Simulation summary

## triclinic AgPtSe₂ in P1̄, #2
r²SCAN+rVV10 results
density: 9.51 g/cm³
energy above competing phases: 134 meV/atom
cohesive energy: 3.87 eV/atom
states at Fermi level: 0.30 per eV per atom

## SrSnGeO5 in C2/c
r2SCAN results
density: 5.50 g/cm³
cohesive energy: 5.19 eV/atom

## hexagonal ordered Hf₀.₁₂₅Ti₀.₈₇₅ in P6₃/mmc, #194
r2SCAN results
density: 5.85 g/cm³
energy above competing phases: 92 meV/atom
cohesive energy: 4.81 eV/atom
states at Fermi level: 1.18 per eV per atom

## SrRhAl in P3m1
r2SCAN results
density: 4.44 g/cm³
energy above competing phases: 4 meV/atom
cohesive energy: 4.38 eV/atom
states at Fermi level: 0.33 per eV per atom

## tetragonal Rb₄AgCuTiF₁₂ in I4₁md, #109
r²SCAN+U results
density: 4.08 g/cm³
energy above competing phases: 34 meV/atom

## trigonal CrSn₃P₄ in P3̄, #147
r²SCAN+rVV10 results
density: 5.18 g/cm³
energy above competing phases: 89 meV/atom
cohesive energy: 3.66 eV/atom
states at Fermi level: 0.32 per eV per atom

## tetragonal Ti₃RePt in I4mm, #107
PBEsol results
density: 11.50 g/cm³
energy above competing phases: 33 meV/atom
states at Fermi level: 0.48 per eV per atom

## orthorhombic Gd₂MgO₄ in Cmce, #64
r2SCAN results
density: 7.19 g/cm³
energy above competing phases: 162 meV/atom
cohesive energy: 6.36 eV/atom